Computed values

We ran PET-OMat-S (machine-learned potential) on NiCo5Ru (space group Cm) ([010] axis strained uniaxially by -1.2%) and found that its strain energy Es is 1.301 meV per atom and its longitudinal stress in uniaxial tension (+) or compression (−) is -3.175 GPa.

We ran PBEsol on Ti2Co12P7 (space group P-6) and found that its mean density of states in a window of roughly ±0.4 eV centred on EF is 0.832 states/eV per atom and its highest spin moment of any atom is 0.678 Bohr magnetons.

We ran HSE06@PBE on CdRbF3 (space group Pm-3m) (-0.75% (110) biaxial strain) and found that its calculated min. direct gap is 6.633 eV.

When Ti2CN (space group P3m1) ([0001] axis strained uniaxially by -1.2%) is calculated with LDA, the mean density of states in a window of roughly ±0.4 eV centred on EF is 0.304 states/eV per atom.